1. m-HfO₂ (100) slab in vacuum (P21/c, 6 cation layers), 1 × (2 N replacing 3 O) per surface in a 27 Å² cell: r²SCAN+rVV10 (remark: not checked against measurements) average nearest-neighbour bond length in cation plane 1 counted inwards from the surface (mean of upper and lower faces) 2.041 Å, average nearest-neighbour bond length in cation plane 2 counted inwards from the surface (mean of upper and lower faces) 2.140 Å, average nearest-neighbour bond length in cation plane 3 counted inwards from the surface (mean of upper and lower faces) 2.126 Å
2. a free-standing (100) film of 8 cation layers cut from rock salt (Fm-3m) GaN, 2×2 cell, with 2 HF taken up on each face per 36 Å² cell: r²SCAN+rVV10 (remark: not checked against measurements; the film left that phase as it relaxed, and what it became depends on the search) average nearest-neighbour bond length in cation plane 1 counted inwards from the surface (mean of upper and lower faces) 1.942 Å, average nearest-neighbour bond length in cation plane 2 counted inwards from the surface (mean of upper and lower faces) 1.965 Å, average nearest-neighbour bond length in cation plane 3 counted inwards from the surface (mean of upper and lower faces) 1.964 Å, average nearest-neighbour bond length in cation plane 4 counted inwards from the surface (mean of upper and lower faces) 1.964 Å